Calculated properties

Within r2SCAN meta-GGA, a (1 1 0) slab of c-BN is found to have an ionization potential of 6.1 eV.

Within r2SCAN meta-GGA, HfSi3 [Cmcm] is found to have a formation energy from the elements of -0.2 eV atom⁻¹.

A (11-22) slab of Co5Si3 [P6_3/mcm, no. 193] was studied in r2SCAN meta-GGA, where its surface energy σ equals 1.8 J/m^2.

A (1 0 1) slab of SrAgBi [Pnma, no. 62] was studied in r2SCAN+rVV10, where its work function equals 3.8 eV.

Within r2SCAN meta-GGA, CoRhGe [Pnma, no. 62] (spin-restricted) is found to have a D_calc of 10.31 g/cm3, an energy of cohesion of 4.83 eV atom⁻¹ and a total DOS at the Fermi energy of 1.01 per eV per atom.

Within r2SCAN meta-GGA, NaCrP2S6 [Fdd2, no. 43] is found to have a K0 of 23 GPa.

Within r2SCAN meta-GGA, Ti5Si4 [Pnma] is found to have a magnetization M of 0.0 μB per atom.

Sr2YSnN3 [P21/m] was studied in r2SCAN meta-GGA, where its D_calc equals 5.22 g/cm3, its energy relative to competing phases equals 103 meV/atom and its energy of cohesion equals 4.59 eV atom⁻¹.